First-principles data

Formula & Space group & Case & Functional & Remark & Result & experiment \\
\hline
rutile titanium(IV) oxide & - & (110) facet, 9.7 Å thick layer & r²SCANh & - & E$_{vac}$ − E$_{CBM}$ 5.68 eV & TiO2 (rutile, P42/mnm): electron affinity 3.9 eV (approximate) \\
MoTaSe$_3$Te & P3m1, trigonal & neutral Se-site vacancy (site 2 of 3), 24-atom supercell, elemental reference states & rVV10 & - & formation enthalpy 3.05 eV & - \\
Hf$_2$Te$_2$HF$_3$ & Fmmm, orthorhombic & - & GGA-PBEsol & doubtful & lattice parameter b 8.195 Å & - \\
Al$_4$P$_3$As & Amm2, orthorhombic & - & r²SCAN & doubtful: it includes the strain energy of another functional's geometry & enthalpy of formation -0.71 eV atom⁻¹ & - \\
L12-ordered PtFe$_3$ & - & (111) facet, 4.2 Å thick layer & GGA-PBEsol & - & electronic DOS in a window of about ±0.2 eV centered on the Fermi energy 1.272 states/eV per atom; spin polarisation near the Fermi level -63.61 %; highest spin moment of any atom 2.773 μB & - \\
ThCl4 & I41/amd & neutral Cl vacancy, 30-atom cell & r²SCAN & - & mean outward NN displacement Δr around the defect -0.291 Å; maximum atomic displacement in the host lattice 1.554 Å & - \\
Ni$_3$Cl$_5$Br & Cm, monoclinic & - & rev-vdW-DF2 & - & highest spin moment of any atom 1.423 μB & - \\
NbSe$_2$ (niobium(IV) selenide) & P6$_3$/mmc, hexagonal & - & r²SCAN+rVV10 & - & electronic DOS in a window of about ±0.2 eV centered on the Fermi energy 0.833 states/eV per atom & - \\
trigonal diyttrium dioxide sulfide & - & (11$\bar{2}$0) facet, 3.8 Å thick layer & DFT-LDA & - & calculated minimum direct energy gap 2.611 eV & - \\
Zr$_2$PbBaO$_6$ & Amm2, orthorhombic & neutral O-site vacancy (3-fold site), 30 atoms per supercell & GGA-PBEsol & - & mean outward NN displacement Δr around the defect 0.005 Å; maximum atomic displacement in the host lattice 0.342 Å & - \\
TiNbS$_4$ & Pmn2$_1$, orthorhombic & - & GGA-PBEsol & - & volume 18.5 Å³/atom & - \\
PbSn$_2$S$_3$ & P$\bar{3}$m1, trigonal & (10$\bar{1}$0) facet, 3.6 Å thick layer & GGA-PBEsol & - & valence band maximum below the vacuum level 4.44 eV & - \\
Zr$_5$HfC$_2$N$_4$ & Pm, monoclinic & - & GGA-PBEsol & - & electronic DOS in a window of about ±0.4 eV centered on the Fermi energy 0.280 states/eV per atom; energy of mixing ΔE$_{mix}$ (reference states: Hf$_3$CN$_2$ and Zr$_3$CN$_2$, both in space group P21/m) -1.017 meV atom⁻¹ & - \\
NbW3Se2S2Te4 & Pm & - & DFT-LDA & doubtful & electronic DOS in a window of about ±0.4 eV centered on the Fermi energy 0.311 states/eV per atom & - \\
orthorhombic BaCl2 & Pnma & (001) surface, 4.7 Å film & GGA-PBEsol & - & E$_{surf}$ 0.19 J/m2 & - \\
Hf2GeSiO8 & I-4 & - & PBE0@PBE & - & calculated VBM–CBM gap 7.33 eV & - \\